| compound | method | remark | result |
|---|---|---|---|
| zirconium disulfide/MoₓW₁₋ₓSe₂ (x = 0.5) vdW heterojunction | r2SCAN+rVV10 with HSE06 band edges | this method failed a lab check: barrier for holes | hole barrier from Mo₀.₅W₀.₅Se₂ into ZrS₂ 1.483 eV |
| titanium nitride bromide/tin monosulfide vdW heterojunction | r2SCAN+rVV10 with HSE06 band edges | unreliable, as it has next to no gap; this method failed a lab check: barrier for holes | hole barrier from SnS into TiNBr 1.086 eV |
| zirconium trisulfide/indium monoselenide vdW heterojunction | r2SCAN+rVV10 with HSE06 band edges | this method failed a lab check: barrier for holes | hole barrier from InSe into ZrS₃ 0.133 eV |
| ZrSeS/tungsten disulfide vdW heterojunction | r2SCAN+rVV10 with HSE06 band edges | this method failed a lab check: barrier for holes | hole barrier from WS₂ into ZrSeS 0.358 eV |
| phosphorene/gallium selenide vdW heterojunction | r2SCAN+rVV10 with HSE06 band edges | this method failed a lab check: barrier for holes | hole barrier from GaSe into phosphorene -0.997 eV |
| antimonene/indium monoselenide vdW heterojunction | r2SCAN+rVV10 with HSE06 band edges | this method failed a lab check: barrier for holes | hole barrier from InSe into antimonene -1.495 eV |
| tungsten diselenide/antimony triiodide vdW heterojunction | r2SCAN+rVV10 with HSE06 band edges | this method failed a lab check: barrier for holes | hole barrier from SbI₃ into WSe₂ -1.204 eV |
| zirconium trisulfide/gallium selenide vdW heterojunction | r2SCAN+rVV10 with HSE06 band edges | this method failed a lab check: barrier for holes | hole barrier from GaSe into ZrS₃ 0.284 eV |
| WSe2 on MoSe2 | r2SCAN+rVV10 with HSE06 band edges | this method failed a lab check: barrier for holes | hole barrier from MoSe₂ into WSe₂ -0.351 eV |
| MoₓW₁₋ₓS₂ (x = 0.75)/SiH vdW heterojunction | r2SCAN+rVV10 with HSE06 band edges | this method failed a lab check: barrier for holes | hole barrier from SiH into Mo₀.₇₅W₀.₂₅S₂ 0.613 eV |
| WSSe/PtTeS vdW heterojunction | r2SCAN+rVV10 with HSE06 band edges | unreliable, as it has next to no gap; this method failed a lab check: barrier for holes | hole barrier from PtTeS into WSSe -1.034 eV |
| MoTeS on WSeTe | r2SCAN+rVV10 with HSE06 band edges | unreliable, as it has next to no gap; this method failed a lab check: barrier for holes | hole barrier from WSeTe into MoTeS 1.290 eV |
| MoSi₂N₄/lead iodide vdW heterojunction | r2SCAN+rVV10 with HSE06 band edges | this method failed a lab check: barrier for holes | hole barrier from PbI₂ into MoSi₂N₄ -0.820 eV |
| hafnium diselenide/HfSeS vdW heterojunction | r2SCAN+rVV10 with HSE06 band edges | this method failed a lab check: barrier for holes | hole barrier from HfSeS into HfSe₂ -0.260 eV |
| In2Se3-tet/MoSeTe vdW heterojunction | r2SCAN+rVV10 with HSE06 band edges | this method failed a lab check: barrier for holes | hole barrier from MoSeTe into In₂Se₃-tet 0.474 eV |
| zirconium nitride iodide/molybdenum diselenide vdW heterojunction | r2SCAN+rVV10 with HSE06 band edges | this method failed a lab check: barrier for holes | hole barrier from MoSe₂ into ZrNI -0.225 eV |